1. UCoAl (P-62m), (10-10) surface, 22.3 Å film: r²SCAN (remark: doubtful) average DOS within approximately ±0.2 eV of the Fermi level 0.837 states/eV per atom, near-EF spin polarization 23.75 %, largest local spin magnetic moment μ_spin 1.988 Bohr magnetons
2. CuAl4 (I4/mmm, #139): LDA average volume per atom 14.4 Å3/atom
3. Ca2Ni3O8(110) surface (C2/m, #12), 5.0 Å slab: PET-OMat-S (machine-learned potential) specific surface energy 0.77 J m⁻²
4. VCrMnSi (F-43m): r²SCAN (remark: doubtful) E_form -0.36 eV/atom
5. Zr8Pd5Pt3Sn2Ge2Si4 (Cm): r²SCAN0 theoretical energy gap 1.67 eV
6. TiAl2 (I41/amd), (001) surface, 6.0 Å film: r²SCAN+rVV10 (remark: doubtful: it includes the strain energy of another functional's geometry) specific surface energy 1.89 J m⁻²
7. NaPbIrH6(110) surface (F-43m, #216), 10.4 Å slab: optB88-vdW theoretical energy gap 2.17 eV
8. Rh2B (Pnma), (010) surface, 3.8 Å film: vdW-DF-cx theoretical energy gap 0.00 eV